According to r2SCAN+U, Ba3PdV4(PO4)8 [C2/m] has a magnetic moment of 0.0 μB per atom.

At the r2SCAN meta-GGA level, NaTaS2 [P-6m2, No. 187] shows a magnetic moment of 0.0 μB per atom.

At the DFT (PBEsol) level, Ta5C3N3 [C2/m, No. 12] shows a magnetic moment of 0.0 μB per atom.

At the r2SCAN meta-GGA level, Ti4Ni3Pd9 [P63/mmc, No. 194] shows a magnetic moment of 0.0 μB per atom.

At the r2SCAN+rVV10 level, Ac6WO12 [R-3, No. 148] shows a magnetic moment of 0.0 μB per atom.

At the r2SCAN meta-GGA level, ScW2Mo [F-43m, No. 216] shows a magnetic moment of 0.0 μB per atom.

According to r2SCAN meta-GGA, RuPt8 [I4/mmm, No. 139] has a magnetic moment of 0.6 μB per atom.

At the r2SCAN meta-GGA level, Ge24N31H [R3m, No. 160] shows a magnetic moment of 0.0 μB per atom.

According to r2SCAN+U, Ca2Co3O8 [P-1] (remark: the magnetic order is undecided) has a magnetic moment of 0.1 μB per atom.

At the r2SCAN meta-GGA level, Cu21W11Se4S40 [P1, No. 1] (remark: the magnetic order is undecided) shows a magnetic moment of 0.0 μB per atom.

At the r2SCAN meta-GGA level, Zr6Ni7Sn6 [P3m1, No. 156] shows a magnetic moment of 0.0 μB per atom.

At the r2SCAN meta-GGA level, LuScPd [C2/m, No. 12] shows a magnetic moment of 0.0 μB per atom.

At the r2SCAN meta-GGA level, β′-gadolinium molybdate (remark: the magnetic order is undecided) shows a magnetic moment of 0.0 μB per atom.

According to r2SCAN meta-GGA, Ni5Si3 [Pmmn, No. 59] has a magnetic moment of 0.0 μB per atom.

At the DFT (PBEsol) level, La2Ni2In [Cmmm] shows a magnetic moment of 0.0 μB per atom.

At the r2SCAN meta-GGA level, Y2Bi12HfOsO24 [R-3, No. 148] shows a magnetic moment of 0.0 μB per atom.

At the r2SCAN+rVV10 level, OsSbTe [P21/c, No. 14] shows a magnetic moment of 0.0 μB per atom.

According to r2SCAN+rVV10, TlSi9 [R-3m, No. 166] has a magnetic moment of 0.0 μB per atom.

At the HSE06 hybrid DFT level, Gd7AlV8O32 [Fmm2, No. 42] (remark: the magnetic order is undecided) shows a magnetic moment of 0.1 μB per atom.

According to HSE06 hybrid DFT, RbNaNiAs2 [Cmcm, No. 63] has a magnetic moment of 0.0 μB per atom.

At the r2SCAN+rVV10 level, Mg19Cd5Te23 [Amm2] shows a magnetic moment of 0.0 μB per atom.

According to r2SCAN+rVV10, NaAlSe2 [C2/c, No. 15] has a magnetic moment of 0.0 μB per atom.

According to r2SCAN meta-GGA, GdIn3Ga8F36 [P321, No. 150] (remark: the magnetic order is undecided) has a magnetic moment of 0.1 μB per atom.

At the DFT-LDA level, HoErOsB6 [Pbam, No. 55] (remark: 4f moments left out) shows a magnetic moment of 0.0 μB per atom.

According to r2SCAN meta-GGA, MoCoSi [P-62m, No. 189] has a magnetic moment of 0.5 μB per atom.

At the r2SCAN meta-GGA level, Ni3Pt4 [R3, No. 146] shows a magnetic moment of 0.6 μB per atom.

At the r2SCAN+rVV10 level, GaSb2S4Cl [P21/m, No. 11] shows a magnetic moment of 0.0 μB per atom.

According to r2SCAN meta-GGA, RuBe3 [P63/mmc, No. 194] has a magnetic moment of 0.0 μB per atom.

According to r2SCAN meta-GGA, WNi6Sn [P-3m1, No. 164] has a magnetic moment of 0.0 μB per atom.

At the r2SCAN meta-GGA level, Ca3V2H4Si2O8 [I-42d] shows a magnetic moment of 0.0 μB per atom.

According to r2SCAN+rVV10, Sr2Ca5Zn2As2Se6 [P3m1, No. 156] has a magnetic moment of 0.0 μB per atom.

At the r2SCAN meta-GGA level, Ba2Si2Te [Fd-3m, No. 227] shows a magnetic moment of 0.0 μB per atom.